{"formula": "Li2PtSb", "sg": "F-43m, no. 216", "case": "(111) face", "xc": "r2SCAN", "surface energy σ [J/m²]": 0.58}
{"formula": "Fe5AlS8", "sg": "R-3m, no. 166", "case": "(01-12) face", "xc": "r2SCAN", "surface energy σ [J/m²]": 0.52}